* SrBi2O6 (No. 162): DFT-LDA calculated lowest direct bandgap 1.454 eV
* ScInS3 (Cm), (010) surface, 5.7 Å film: DFT-LDA calculated lowest direct bandgap 1.185 eV
* Mo2S3Se (Pm), sheet, 1 layer: DFT-LDA calculated lowest direct bandgap 1.615 eV
* Sn2GeSe6 (No. 148): DFT-LDA (remark: doubtful: the gap is so narrow that the bands may be crossed or inverted) calculated lowest direct bandgap 0.389 eV
* InAlO3(11-20) surface (No. 160), 9.8 Å thin film: HSEsol calculated lowest direct bandgap 2.767 eV
* CdTeMoO6 (No. 113), atomically thin sheet, 2-layer-thick film: HSE06@PBE calculated lowest direct bandgap 4.655 eV [measured: bulk CdTeMoO6 (tetragonal, P-421m): band gap 3.59 eV]
* BiSb5Se3Te6 (No. 8), atomically thin sheet, 1-layer slab: GGA-PBE calculated lowest direct bandgap 0.935 eV
* zinc-blende cadmium selenide: LAK calculated lowest direct bandgap 1.279 eV [measured: band gap 1.7 eV (zincblende, 300 K)]
* Bi3SbTe6 (Pm), sheet, 2 layers: PBEsol+D3(BJ) calculated lowest direct bandgap 0.497 eV
* B1 barium selenide(001) surface, 6.6 Å thin film: PBE+rVV10L calculated lowest direct bandgap 2.022 eV [measured: bulk BaSe (NaCl structure, Fm-3m): smallest direct gap 3.66 eV (2 K, at X)]
* rock-salt lead(II) telluride(001) surface (No. 225), 6.4 Å thin film: HSE06@PBE calculated lowest direct bandgap 1.514 eV [measured: bulk PbTe (rocksalt, Fm-3m): smallest direct gap 0.32 eV (300 K, direct)]
* KLaC2O6(010) surface (No. 8), 10.4 Å thin film: GGA-PBEsol calculated lowest direct bandgap 4.118 eV
* BiSb3(11-20) surface (No. 160), 6.6 Å thin film: GGA-PBE calculated lowest direct bandgap 0.248 eV
* wurtzite germanium carbide (No. 186): GGA-PBE calculated lowest direct bandgap 2.752 eV
* SnHfS3(010) surface (No. 62), 5.5 Å thin film: HSE06@PBE calculated lowest direct bandgap 2.462 eV
* β-thorium(IV) chloride(110) surface, 9.0 Å thin film: GGA-PBEsol calculated lowest direct bandgap 3.746 eV